{"compound": "Cs4HBrCl2", "space_group": "#10", "method": "hybrid DFT (HSE06)", "computed direct gap Eg^dir [eV]": 4.38, "computed band gap with SOC [eV]": 4.30}
{"compound": "Rb2IBr8", "space_group": "#2", "method": "r2SCAN+rVV10", "computed direct gap Eg^dir [eV]": 0.35, "computed band gap with SOC [eV]": 0.22}
{"compound": "CsKTe", "space_group": "P4/nmm", "method": "hybrid DFT (HSE06)", "computed direct gap Eg^dir [eV]": 2.85, "computed band gap with SOC [eV]": 2.60, "computed spin-orbit-corrected direct band-gap energy [eV]": 2.60}
{"compound": "C6S4I4", "space_group": "#2", "method": "r2SCAN+rVV10", "computed direct gap Eg^dir [eV]": 1.26, "computed band gap with SOC [eV]": 1.14}
{"compound": "ordered Mg0.5Cd2.5PCl3", "space_group": "#164", "method": "hybrid DFT (HSE06)", "computed direct gap Eg^dir [eV]": 3.37, "computed band gap with SOC [eV]": 3.25}
{"compound": "CdPb2I6", "space_group": "#162", "method": "hybrid DFT (HSE06)", "computed direct gap Eg^dir [eV]": 3.30, "computed band gap with SOC [eV]": 2.54, "computed spin-orbit-corrected direct band-gap energy [eV]": 2.54}
{"compound": "SnMg2Tl3F9", "space_group": "#164", "method": "hybrid DFT (HSE06)", "computed direct gap Eg^dir [eV]": 4.31, "computed band gap with SOC [eV]": 3.99, "computed spin-orbit-corrected direct band-gap energy [eV]": 4.07}
{"compound": "Mn3Cs4Cl10", "space_group": "#139", "method": "hybrid DFT (HSE06)", "computed direct gap Eg^dir [eV]": 5.54}